Simulation summary

YBiSe3 in P21/m, at 600 K by r²SCAN+rVV10 -> upper cut-off frequency enclosing 50% of the integrated spectral thermal conductivity κ(ω) for 100 nm grains 33 1/cm, upper cut-off frequency enclosing 90% of the integrated spectral thermal conductivity κ(ω) for 100 nm grains 124 1/cm
CaBiSbO6 in P-31c, at 600 kelvin by r²SCAN -> upper cut-off frequency enclosing 50% of the integrated spectral thermal conductivity κ(ω) for 100 nm grains 75 1/cm, upper cut-off frequency enclosing 90% of the integrated spectral thermal conductivity κ(ω) for 100 nm grains 228 1/cm
SnGe2Si in I-42d, at 300 K by r²SCAN -> upper cut-off frequency enclosing 50% of the integrated spectral thermal conductivity κ(ω) for 100 nm grains 72 1/cm, upper cut-off frequency enclosing 90% of the integrated spectral thermal conductivity κ(ω) for 100 nm grains 173 1/cm
calcium lanthanum ruthenium oxide (Ca2LaRuO6) in Pc, at 600 kelvin by r²SCAN -> upper cut-off frequency enclosing 50% of the integrated spectral thermal conductivity κ(ω) for 100 nm grains 53 1/cm, upper cut-off frequency enclosing 90% of the integrated spectral thermal conductivity κ(ω) for 100 nm grains 289 1/cm